DFT results

Crystal & System & Method & Remark & Result \\
\hline
Si(110) slab with the remaining surface sites capped by H atoms & reaction GeH3SiH3(g) → GeH3* + SiH3* (dissociative adsorption) at two bonded surface atoms (bare Si and bare Si), A$_{cell}$ = 1.25 nm² & RPBE//r²SCAN+rVV10 & r2SCAN+rVV10 missed its lab check on barriers; a lower path may exist & activation barrier (from the adsorbed state) 0.70 eV; transition-state energy (relative to the separated reactants) 0.84 eV; reverse barrier 2.33 eV; overall barrier (largest rise from any state to a later one) 0.84 eV \\
clean Ge(001)-2×1 & reaction GeH4(g) → GeH3* + H* (dissociative adsorption; GeH3 goes to the P atom and H to the Ge atom) at the two atoms of one dimer (bare Ge and bare P), 2.56 nm² cell & rev-vdW-DF2//r²SCAN+rVV10 & r2SCAN+rVV10 missed its lab check on barriers & activation barrier (from the adsorbed state) 0.53 eV; transition-state energy (relative to the separated reactants) 0.26 eV; reverse barrier 1.39 eV \\
otherwise H-covered AlN(0001)-2×2 with N adatoms & reaction NH2* + H* → NH3(g) (recombinative desorption) at an adatom and the nearest rest atom (N-H and Al-NH2), A$_{cell}$ = 1.00 nm² & rev-vdW-DF2//r²SCAN+rVV10 & r2SCAN+rVV10 missed its lab check on barriers & activation barrier 1.95 eV; reverse barrier (from the adsorbed products) 0.16 eV; overall barrier (largest rise from any state to a later one, desorption included) 3.52 eV \\
α-quartz SiO$_{2}$(0001) with a geminal silanol density of 9.7 nm⁻² & etch step (*O)SiF3 + COF2(g) → *OCOF + SiF4(g) (COF2 breaking the last Si-O back bond; once the site has reacted with 1 HF), A$_{cell}$ = 1.44 nm² & HSE06-D3(BJ)//r²SCAN+rVV10 with a ωB97M-V cluster correction & r2SCAN+rVV10 missed its lab check on barriers & activation barrier (from the adsorbed state) 2.97 eV; transition-state energy (relative to the separated reactants) 2.73 eV; reverse barrier (from the adsorbed products) 2.75 eV \\